Calculated properties

Crystal & Space group & System & Theory & Result & observed \\
\hline
GaSi$_4$As & No. 19 & - & r²SCANh & heat of formation -0.07 eV/atom & - \\
Dy$_2$Ge$_6$O$_2$Se$_7$ & No. 164 & - & r²SCAN+rVV10 & mass density 6.41 g/cm³; decomposition energy ΔE$_d$ (compound minus competing phases) 78 meV atom⁻¹ & - \\
CdHfN$_2$ & No. 166 & - & r²SCANh & calculated smallest direct gap 3.30 eV; mass density 10.50 g/cm³; decomposition energy ΔE$_d$ (compound minus competing phases) 140 meV atom⁻¹ & - \\
chalcopyrite ZnGeAs$_2$ & - & temperature: 300 & Boltzmann equation in the hybrid HSE06 & average lattice thermal conductivity at 300 K from the Boltzmann transport equation (HSE06) 19.42 W m⁻¹ K⁻¹; min. principal κ$_L$ (300 K, BTE, HSE06) 19.10 W m⁻¹ K⁻¹; ratio of maximum to minimum directional lattice thermal conductivity at 300 K from the Boltzmann transport equation with HSE06 1.05; average phonon linewidth as a percentage of frequency at 300 K from a BTE calculation at the HSE06 level 0.68 %; HSE06 BTE fraction of phonon thermal conductivity arising from intermode tunneling at 300 K 1.25 % & thermal conductivity 0.114 W/(cm K) (chalcopyrite) \\
K$_3$BaBi$_4$O$_{12}$ & No. 229 & - & r²SCAN+rVV10 & smallest principal plasma frequency 3.16 eV; largest principal plasma frequency 3.16 eV; ω$_p$ (E ∥ a) 3.16 eV; plasma frequency for light polarized along b 3.16 eV; plasma frequency ω$_p$ along c 3.16 eV; rms Fermi velocity 11.37 10⁵ m/s & - \\
MgTi(BO$_3$)$_2$ & No. 148 & - & r2SCAN & rigidity modulus 95 GPa; elastic modulus 238 GPa & - \\
Nb$_6$InSb & No. 200 & - & r2SCAN & calculated band gap E$_g$ 0.00 eV & - \\
antiperovskite Mn$_3$CuN & - & - & r2SCAN & volume 12.2 Å³/atom & - \\